First-principles data

A S substitutional on Te (3-fold site) in rhombohedral GeBi2Te4 (R-3m, No. 166) (1 in 16) was studied in r2SCAN+rVV10+SOC (remark: doubtful: it includes the strain energy of another functional's geometry), where its substitutional energy equals -0.12 eV.
Within r2SCAN+D4, a Si substitutional on P in monoclinic Al4InPAs4 (Cm, No. 8) (1 in 5) (remark: doubtful: it includes the strain energy of another functional's geometry) is found to have a substitutional energy of 2.54 eV.
Within r2SCAN+rVV10, Co substituting for W in hP12-WB2 (P63/mmc) (1 in 16) (remark: doubtful) is found to have a substitutional energy of 1.34 eV.
An Al substitutional on Zn (6-fold site) in monoclinic Zn5AuY2 (P2_1/m, No. 11) (1 in 20) was studied in HSE06, where its substitutional energy equals -0.19 eV.